Calculated properties

According to PBE0@PBE, the (010) surface of Ge$_6$TeSe$_5$ in Cm, #8 (17.8-Å-thick slab) has a calculated energy gap of 1.58 eV.
At the r²SCAN level, the O$_{\mathrm{N}}$ defect in Ba$_2$RuZnN in P4/mmm, #123 (substitution level 1/6) shows a unit-cell edge length a of 5.725 Å, a cell length c of 3.826 Å, an average bond length at the dopant site (2 nearest neighbors) of 2.018 Å and a change in average atomic volume of -0.335 %.
At the r²SCAN+D3(BJ)-ATM level, the (10-10) surface of KAg2 in P63/mmc (9.9 Å film) shows a work function of 2.25 eV.
According to GGA-PBEsol, the (100) surface of ZrCo$_2$As$_2$ in P4/nmm, #129 (7.9-Å-thick slab) has a work function of 4.45 eV.
According to HSE, AgF in P6$_3$/mmc, #194 has a calculated minimum direct band gap of 2.077 eV. Experiment gives AgF (Fm-3m) a smallest direct gap of 4.63 eV (single crystal, direct transition at zone centre).
According to PET-OMat-S (machine-learned potential), BSb in P4$_2$/mnm, #136 has an atomic volume of 19.4 Å3/atom.
According to r²SCAN+SOC, the Mo$_{\mathrm{Ir}}$ (q = 0) defect (site 2 of 2) in VMoIr$_6$ in P-6m2, #187 (24-atom simulation cell, with respect to the elemental phases) (remark: doubtful: it includes the strain energy of another functional's geometry) has an E$_f$ of 0.46 eV.
According to MACE-MPA-0 (machine-learned potential), Bi substituting for Cd in BeCdGe2As4 in I-4 (1 in 5) has a substitutional energy of 1.14 eV.
According to r²SCAN+D4+SOC, the (11-20) surface of ordered MgS$_{0.5}$Te$_{0.5}$ in R3m, #160 (12.8-Å-thick slab) has an ionisation energy of 5.66 eV.
According to r²SCAN, ordered Sr$_{0.75}$Ca$_{0.25}$S in Cmmm, #65 has a compression modulus of 54 GPa.
According to r²SCAN+rVV10, a neutral Se vacancy (next to 3 Mn) in LiZrMn2Se6 in P-3m1 (30-atom cell) has a mean radial shift ⟨Δr⟩ of the defect's first neighbours (negative if inward) of 0.140 Å and a largest displacement magnitude among host-lattice atoms of 0.149 Å.
At the GGA-PBEsol level, the (100) surface of GdScSb in P4/nmm, #129 (8.6-Å-thick slab) shows a work function of 3.41 eV.
At the optPBE-vdW level, Mg$_2$La$_3$In$_4$ in C2/m, #12 shows a density of states within about 0.4 eV of the Fermi energy of 0.686 states/eV per atom.
According to EAM (force field), Ti$_2$AgCu$_3$ in P3m1, #156 has a compression modulus of 106 GPa.
At the HSE level, the Cl$_{\mathrm{Se}}$ defect (site 3 of 5) in Pb$_2$Sn$_4$SSe$_5$ in P1, #1 (substitution level 1/10) shows a calculated max. energy gap near E$_F$ of 0.620 eV and a calculated energy gap between occupied and unoccupied states of 0.000 eV.
At the MACE-MPA-0 (machine-learned potential) level, Ba2MgS2I2 in I4/mmm shows a modulus of rigidity (Hill average) of 18.32 GPa, a Hill Young's modulus E$_H$ of 46.66 GPa, a C$_{11}$ of 66.96 GPa, a C$_{12}$ of 26.98 GPa, a C$_{13}$ of 18.20 GPa and a C$_{33}$ of 52.84 GPa.
According to GGA-PBEsol, Fe substituting for Mn in MnNi5Sb in P4/mmm (1 in 4) has a density of states within about 0.4 eV of the Fermi energy of 0.872 states/eV per atom, a spin polarization near the Fermi level of 11.53 %, a total magnetic moment per cell of 18.08 Bohr magnetons and a largest on-site spin moment of 3.199 Bohr magnetons.
At the GGA-PBEsol level, a sheet of LaAt3 shows an EA of 3.66 eV.
According to PET-OMAD-S (machine-learned potential), an ultrathin sheet of PdTa$_2$Te$_6$ in C2/m, #12 (1-layer slab) (remark: doubtful: it includes the strain energy of another functional's geometry) has a ΔE$_f$ of -0.32 eV atom⁻¹.
According to GGA-PBEsol, the (10-10) surface of ordered Si$_{0.5}$Sn$_{0.5}$ in P-3m1, #164 (11.0 Å thick hydrogen-passivated film) has an excess energy per unit surface area vs. the bulk and free H$_2$ molecules of 0.283 J/m2.
At the GGA-PBEsol level, the Te$_{\mathrm{As}}$ defect (site 1 of 5) in Ga$_3$Al$_4$P$_2$As$_5$ in R3m, #160 (substitution level 1/15) shows a substitutional energy of 1.05 eV.
According to DFT-LDA, the (100) surface of Mg5HfAu6 in C2/m (13.9 Å film) (remark: doubtful: it includes the strain energy of another functional's geometry) has a surface energy γ of 1.00 J/m2.
At the HSE level, the Co$_{\mathrm{Pd}}$ defect in Pd$_2$In$_3$ in P-3m1, #164 (substitution level 1/12) shows a substitutional energy of 2.48 eV.
At the GGA-PBEsol level, the (110) surface of RuIrO$_4$ in I4$_1$md, #109 (6.7-Å-thick slab) shows a work function of 5.75 eV.
According to WC, a neutral O interstitial in Ag5InF8 in I-4 (28-atom cell) has a calculated energy gap between occupied and unoccupied states of 0.000 eV.
At the r²SCAN+D3(BJ)-ATM level, the Mg$_{\mathrm{Li}}$ defect (site 3 of 3) in Li$_2$NbO$_3$ in C2/m, #12 (substitution level 1/12) shows a calculated max. energy gap near E$_F$ of 2.205 eV and a calculated energy gap between occupied and unoccupied states of 0.201 eV.
According to r²SCAN+D3(BJ)-ATM, the H$_{\mathrm{O}}$ defect (6-fold site) in T′-La$_2$CuO$_4$ (substitution level 1/20) has a density of states within about 0.4 eV of the Fermi energy of 0.108 states/eV per atom.
At the HSE12s level, the (110) surface of HfZrCoNi in Amm2 (7.6 Å film) (remark: doubtful: it includes the strain energy of another functional's geometry) shows a surface energy γ of 2.01 J/m2.
At the r²SCAN level, the (001) surface of Au$_6$In$_3$Sb$_2$ in P2$_1$/c, #14 (4.9-Å-thick slab) (remark: doubtful: the cells may differ in a second way, such as a distortion that only some of them made, so their differences needn't come from the stated change) shows a density of states within about 0.2 eV of the Fermi energy of 0.316 states/eV per atom.
According to GGA-PBEsol, CdAl$_4$Sb$_4$S in R3m, #160 (remark: doubtful: it relaxed to a cell whose proportions differ from the given one's by over 8%) has an atomic volume of 28.4 Å3/atom.
According to rMS-RPBEl, TaMo$_3$S$_3$Se$_5$ in P3m1, #156 has a density of states within about 0.4 eV of the Fermi energy of 0.241 states/eV per atom.
According to rMS-RPBEl, the Ti$_{\mathrm{Zr}}$ defect in Hf$_2$ZrRhAu$_2$Al$_3$ in Amm2, #38 (substitution level 1/4) (remark: doubtful: it includes the strain energy of another functional's geometry) has a substitutional energy of 0.60 eV.